Computed values

| compound | symmetry | functional | lowest optical phonon at the zone centre (negative if imaginary) [cm⁻¹] |
|---|---|---|---|
| InGaAs2 | P3m1 | DFT (r2SCAN) | 48.95 |